First-principles data

1. Ga1 Ni1 O6 Si1 Sn1 (space group R3): vdW-DF2 (remark: doubtful: the cell and its end members may not have kept one structure) mixing energy relative to NiGaSi$_{2}$O$_{6}$ and NiGaSn$_{2}$O$_{6}$ in the R3 structure 61.80 meV per atom